Calculations on CdZn₃Se₂Te₂ [Pm] (at 1 GPa) with r2SCAN yield a calculated minimum direct band gap of 1.179 eV. With PBE+D3(BJ), we obtain for Se (selenium) [P3₁21] (+2% equibiaxial strain in (0001), other strain components zero) a strain-induced change in total energy of 2.241 meV per atom and an average in-plane stress (tensile positive) of 0.786 GPa. Calculations on RuCo₂PdSi₈ [R3m] with PBE yield an average volume per atom of 14.2 Å³ per atom. Calculations on La₂VAlO₆ [P4/mmm] with PBE yield an electronic density of states near the Fermi level (within about 0.2 eV) of 0.216 states/eV per atom, a DOS spin polarization near EF of 83.08 % and a largest on-site spin moment of 1.534 Bohr magnetons. Calculations on HfGe2SiO8 [Pmmm] (+1.5% uniaxial strain along [001]) with PBE yield a calculated minimum direct band gap of 1.582 eV. Calculations on Hf₂TiIrSi₄ [Pm] (-1.5% strain applied along the [010] axis) with PET-OMAD-S (machine-learned potential) yield a strain-induced change in total energy of 0.098 meV per atom and a tension-positive uniaxial stress of -0.327 GPa. With r2SCAN, we obtain for W₇Mo [C2/m] ((001)-plane biaxial strain: -1.2%) an average volume per atom of 15.7 Å³ per atom. Calculations on LiGaGe-type lithium zinc antimonide (at 6 GPa) with PBE (remark: doubtful) yield an average electron effective mass of 0.32 m_e. Calculations on Zr₃SiO₈ [R3̄m] with revPBE yield an average volume per atom of 10.7 Å³ per atom. Calculations on Zn4S2SeTe [Pmm2] (-3% biaxial strain in the (010) plane, other dimensions held) with TPSS (remark: doubtful) yield a hole eff. mass (directional harmonic avg.) of 0.313 m_e. With PBE+D3(BJ), we obtain for Al4Te2SeS [P3m1] (-1.6% biaxial strain in the (0001) plane) a strain-induced change in total energy of 4.451 meV per atom and an average in-plane stress (tensile positive) of -1.683 GPa. Calculations on Heusler Rh₂MnSn [Fm3̄m] with PBEsol yield a ΔEf of -0.41 eV atom⁻¹.